| compound | space group | case | method | remark | result | measured |
|---|---|---|---|---|---|---|
| orthorhombic Al1 La1 O3 | Imma | (001)-plane biaxial strain: -3%, cell clamped out of plane | PBE+D3 | - | electron effective mass m* 0.62 m_0 | - |
| tetragonal TaRu | - | ε_biax = +2% in the (001) plane | GGA-PBE | - | density of electronic states g(E) within roughly 0.2 eV on either side of the Fermi level 1.136 states/eV per atom; Fermi-surface average of vF 4.250 10⁵ m/s; ΔE vs. the undeformed cell 13.67 meV atom⁻¹; mean biaxial stress (tension positive) 5.757 GPa | - |
| hexagonal Mn1 Se1 | P63/mmc | under an applied pressure of 8 GPa | revPBE | not the ground state; doubtful | minimum optical phonon frequency ω_min at the Γ point (imaginary modes negative) 150.2 cm-1 | - |
| trigonal N2 Pb1 Si1 | P3m1 | ε_biax = +0.5% in the (0001) plane | PBE+rVV10L | - | directionally averaged hole effective mass (harmonic mean) 0.443 m_0 | - |
| orthorhombic Ba1 O6 Pb1 Zr2 | Pmm2 | [001], [100] shear strain component = +4.5% | GGA-PBE | - | ΔE vs. the undeformed cell 4.953 meV atom⁻¹; shear stress 2.407 GPa | - |
| SnPbGe2 | Pmm2 | -1.6% uniaxial strain along [001] | GGA-PBE | - | density of electronic states g(E) within roughly 0.2 eV on either side of the Fermi level 0.191 states/eV per atom; ΔE vs. the undeformed cell 0.996 meV atom⁻¹; uniaxial normal stress (compression negative) -0.495 GPa | - |
| orthorhombic Cr2 I1 P1 | Pmn21 | - | SevenNet-l3i5 (machine-learned potential) | doubtful | V/N 18.9 Å³/atom | - |
| tetragonal Cd4 Mg3 Te8 Zn1 | I-4m2 | under an applied pressure of 1 GPa | MACE-MPA-0+D3(BJ) (machine-learned potential) | - | V/N 32.8 Å³/atom | - |
| cubic perovskite YAlO3 | Pm-3m | - | GGA-PBE | - | directionally averaged hole effective mass (harmonic mean) 0.731 m_0; G_VRH 136.9 GPa; Young's modulus E in the Hill approximation 334.2 GPa; elastic constant C11 365.4 GPa; elastic constant C12 117.0 GPa | - |
| W2TiMoO8 | Cm | - | MACE-MPA-0 (machine-learned potential) | doubtful: it relaxed to a cell whose proportions differ from the given one's by over 8%; without LO-TO splitting | highest-frequency Γ mode without LO–TO splitting 621 cm-1 | - |
| tetragonal Fe1 Mn1 Ni5 Pd1 | P4/mmm | - | GGA-PBEsol | - | density of electronic states g(E) within roughly 0.2 eV on either side of the Fermi level 0.764 states/eV per atom; near-EF spin polarization -32.16 %; highest spin magnetic moment among all atomic sites 3.147 μB | - |
| B2 YMg | - | - | GGA-PBE | without LO-TO splitting | highest-frequency Γ mode without LO–TO splitting 221 cm-1 | - |
| I2 Nb1 S2 | - | two-dimensional structure | DFT-LDA | - | E_vac − E_CBM 4.27 eV | - |
| tetragonal Pb1 S5 Sn4 | I4/mmm | - | GGA-PBEsol | - | a-axis lattice constant 4.082 Å; c-axis length 28.87 Å; mass density 5.816 g/cm³; average nearest-neighbor distance ⟨dNN⟩ 2.843 Å; minimum first-shell coordination distance d_min of S 2.824 Å; maximum first-shell bond length around sulfur 2.957 Å | Pb1 S5 Sn4 (montesite): density = 5.66 g/cm³ (natural, massive; species status uncertain) |
| Hf2 Se6 V1 | - | two-dimensional structure | PW91 | - | vacuum work function 5.57 eV | - |
| rhombohedral Au1 O2 V1 | R-3m | non-spin-polarized | GGA-PBEsol | doubtful: it includes the strain energy of another functional's geometry | energy relative to the ferromagnetically initialized configuration 49.97 meV per V atom | - |
| tetragonal Ca2 Ga1 O6 Ta1 | I4/m | - | HSE06@PBE | - | theoretical Eg^dir 6.194 eV | - |
| tetragonal Pd1 Pt1 Si1 | P4/nmm | - | GGA-PBE | - | V/N 15.7 Å³/atom | - |
| CdZnO2 | R3m | -1% biaxial strain in the (11-20) plane | GGA-PBE | - | a-axis lattice constant 3.412 Å; c-axis length 17.05 Å; mass density 6.014 g/cm³; average nearest-neighbor distance ⟨dNN⟩ 2.041 Å; minimum first-shell coordination distance d_min of Cd 2.184 Å; maximum first-shell bond length around cadmium 2.219 Å | - |
| SnHfSiO6 | P2 | -2% biaxial strain in the (001) plane | GGA-PBEsol | - | ΔE vs. the undeformed cell 3.649 meV atom⁻¹; mean biaxial stress (tension positive) -1.452 GPa | - |
| monoclinic Ag2 Ni1 O4 Pt1 | Pc | - | PBE+U | - | heat of formation -0.49 eV per atom | - |
| cryolite-type Na3ScF6 | - | - | PET-MAD-S 1.6 (machine-learned potential) | - | heat of formation -3.55 eV per atom | - |
| Pb7S4Se3 | R-3m | R-3m order with 43% unlike pairs | GGA-PBEsol | - | heat of formation -0.55 eV per atom | - |
| orthorhombic Al4 Hf1 O10 Ti1 | Amm2 | (001)-plane biaxial strain: +2.4%, cell clamped out of plane | GGA-PBEsol | - | directionally averaged hole effective mass (harmonic mean) 1.077 m_0; ΔE vs. the undeformed cell 15.33 meV atom⁻¹; mean biaxial stress (tension positive) 9.569 GPa | - |